Calculated properties

1. CH7NO [Pbca, no. 61]: HSE06 hybrid DFT calculated band gap 6.90 eV